First-principles data

r2SCAN predicts that ZrHf4N6 (No. 63) has a formation energy of -1.88 eV per atom. r2SCAN predicts that Zn3RuBa (No. 221) has a formation energy of -0.17 eV per atom. r2SCAN gives Ti10GeBi6 (P-31m) a formation energy of -0.27 eV per atom. r2SCAN predicts that Ga2IrSc (No. 11) has a formation energy of -0.79 eV per atom. r2SCAN predicts that Zn11CoY (No. 12) has a formation energy of -0.20 eV per atom. r2SCAN gives Al7Ga2Mo2 (No. 12) a formation energy of -0.17 eV per atom. r²SCAN+rVV10 predicts that PtRhTe4 (P2/m) has a formation energy of -0.46 eV per atom. r2SCAN gives Ti3TaC (C2/m) a formation energy of -0.35 eV per atom. r²SCAN+U predicts that manganese trifluoride (No. 15) has a formation energy of -2.77 eV per atom. Experimentally, it has a formation enthalpy of -1071 kJ/mol (298.15 K). r²SCAN+rVV10 predicts that InY4Se3 (No. 139) has a formation energy of -1.70 eV per atom. r²SCAN+rVV10 predicts that InCaKCl6 (No. 163) has a formation energy of -2.11 eV per atom. r²SCAN+rVV10 predicts that BaRb3Cs2Cl6 (No. 12) has a formation energy of -2.22 eV per atom.